{"formula": "O-site N dopant in low-density a-InGaZnO4 (5.24 g/cc)", "case": "on a threefold-coordinated O site with Ga (1.81, 1.86 Å) and Zn (2.00 Å) neighbors in the pristine host", "xc": "r2SCAN", "remark": "a learned potential made the glass; not checked against measurements, and a related check on crystals missed; a single hole may be bound too weakly; one site in one model; in a larger cell the conduction band may take its electrons", "charge-state transition level (0/-1) under the CBM [eV]": -0.07, "acceptor ionization energy (0/-1) [eV]": 1.53}